Cl1 Re3 S4 (P-1, #2), ε_biax = +1.5% in the (001) plane by PBE+D3(BJ) → maximum first-shell bond length around rhenium 2.646 Å, perpendicular strain ε⊥ along the (001) normal -1.247 %
Re1 S4 Zn1 (P2/m, #10), under 9 GPa pressure by DFT-PBEsol → maximum first-shell bond length around rhenium 2.328 Å, relative volume change -6.327 %
Mo1 Re1 S8 Sn2 (Pmm2, #25) by rev-vdW-DF2 → maximum first-shell bond length around rhenium 2.412 Å
Pt1 Re1 S2 Te2 (Imm2, #44), ε_biax = +2% in the (100) plane by DFT-PBEsol → maximum first-shell bond length around rhenium 2.777 Å, perpendicular strain ε⊥ along the (100) normal -0.814 %
B1 Re3 (Cmcm, #63), under 12 GPa pressure by DFT-PBE → maximum first-shell bond length around rhenium 2.228 Å, relative volume change -2.998 %
Mo3 Re1 S5 Se3 (Pm, #6), uniaxial strain ∥ [010]: +2% by PBE+D3(BJ) → maximum first-shell bond length around rhenium 2.504 Å, mean lateral strain ε_lat -0.463 %
Nb1 Re1 S8 W2 (Pmm2, #25), uniaxial strain ∥ [001]: -0.8% by rev-vdW-DF2 → maximum first-shell bond length around rhenium 2.405 Å, mean lateral strain ε_lat 0.147 %
Mo3ReS8 (Imm2), -1% biaxial strain in the (001) plane by PBE+D3(BJ) → maximum first-shell bond length around rhenium 2.401 Å, perpendicular strain ε⊥ along the (001) normal 0.310 %
ordered ReS1.25Se0.75 (Pm, #6), ε_biax = -1.5% in the (001) plane by PBE+D3(BJ) → maximum first-shell bond length around rhenium 3.006 Å, perpendicular strain ε⊥ along the (001) normal 1.125 %
C1 Re2 Si1 Y1 (Cmcm, #63), ε_biax = -1% in the (001) plane by DFT-PBE → maximum first-shell bond length around rhenium 1.934 Å, perpendicular strain ε⊥ along the (001) normal 0.944 %
Re1 V4 W3 Zr4 (C2/m, #12), uniaxial strain ∥ [100]: -2% by DFT-PBE → maximum first-shell bond length around rhenium 2.636 Å, mean lateral strain ε_lat 0.772 %
Mo1 Re1 Te4 (C2/m, #12), uniaxial strain ∥ [010]: +2.4% by rev-vdW-DF2 → maximum first-shell bond length around rhenium 3.097 Å, mean lateral strain ε_lat -1.186 %
Mo1 Re1 S2 Te2 (Pm, #6), under 2 GPa pressure by PBE+D3(BJ) → maximum first-shell bond length around rhenium 2.839 Å, relative volume change -3.568 %
Mo1 O5 Re1 (Cc, #9), ε_biax = -1% in the (100) plane by DFT-PBE → maximum first-shell bond length around rhenium 2.082 Å, perpendicular strain ε⊥ along the (100) normal 0.550 %
ReWS4 (Pm), +1.5% uniaxial strain along [100] by PBE+D3(BJ) → maximum first-shell bond length around rhenium 2.409 Å, mean lateral strain ε_lat -0.363 %
ScTaV2Re2 (Imm2) by DFT-PBEsol → maximum first-shell bond length around rhenium 2.575 Å
As4 K1 Rb1 Re4 (C2/m, #12), ε_biax = +1% in the (010) plane by DFT (LDA) → maximum first-shell bond length around rhenium 2.825 Å
Mo2 Re1 S8 W1 (Cm, #8), uniaxial strain ∥ [010]: -4.5% by r2SCAN+D3(BJ) → maximum first-shell bond length around rhenium 2.390 Å, mean lateral strain ε_lat 1.063 %